First-principles data

Formula; Symmetry; Theory; Formation energy [eV per atom]
monoclinic lithium indium fluoride LiInF₄; P2/c, #13; r2SCAN; -2.9